Calculated properties

- TaB₂(100) surface (I4₁/amd), film 6.4 angstroms in thickness: HISS work function Φ 5.40 eV; vs observed: TaB2 (P6/mmm): work function 4.09 eV (298 K)
- SiO₂ (P6₃22), Be incorporated on the Si sublattice (Be_Si), site fraction 1/12: r²SCAN (remark: doubtful: the cell's symmetry or starting geometry may have kept it from a lower structure) largest single-site spin moment (m_max) 0.371 μ_B
- ordered Sc₀.₇₅Al₀.₂₅N (P4̄3m): r²SCAN θ_D from elastic constants 564.1 K
- post-perovskite NaZnF₃, neutral H interstitial (Hᵢ), periodic cell with 30 atoms: LMBJ largest single-site spin moment (m_max) 0.382 μ_B